Q: What does DD-PBE0 on HSE06 geometries give for a substitutional Cr impurity in diamond-cubic germanium (at the measured lattice, charge -1, spin 3/2, about C3v symmetry, nucleus: Ge with 3 Ge at 2.42 to 2.46 Å and 1 Cr at 2.46 Å, 2.46 Å from the atom with the most spin, mean of 3 alike) (remark: may be spin-contaminated; sensitive to the k-mesh; the isotropic part lacks core polarization)?
A: The a_iso(⁷³Ge) is 23.1 MHz and the b(⁷³Ge) (hyperfine tensor with A∥ = a + 2b) is 1.75 MHz.

Q: What does r²SCAN on HSE06 geometries give for the complex formed by substitutional Hf on the Ge site and substitutional Si on the Ge site in hexagonal germanium oxide (charge +1, spin 1/2, about C1 symmetry, nucleus: Ge with 4 O at 1.73 to 1.76 Å, 3.48 Å from the atom with the most spin) (remark: HSE06, which gave the structure, may spread the hole too far; the isotropic part lacks core polarization)?
A: The a_iso(⁷³Ge) is 3.74 MHz and the b(⁷³Ge) (hyperfine tensor with A∥ = a + 2b) is -0.10 MHz.

Q: What does PBEsol on HSE06 geometries give for substitutional Fe on the Si site in zincblende SiGe (an ordered alloy, charge -2, spin 2, about Td symmetry, nucleus: Ge with 4 Si at 2.39 to 2.40 Å, 9.92 Å from the atom with the most spin, mean of 12 alike) (remark: a mean over unlike nuclei or directions; the isotropic part lacks core polarization)?
A: The a_iso(⁷³Ge) is 0.14 MHz and the b(⁷³Ge) (hyperfine tensor with A∥ = a + 2b) is -0.08 MHz.